Computed values

crystal  symmetry  method  result
Hg2CdBr6  C222, orthorhombic  HSE06  theoretical electronic band gap 2.77 eV
SrZrSe2  P4/mmm, tetragonal  PBEsol  magnetic moment per atom 0.00 μ_B/atom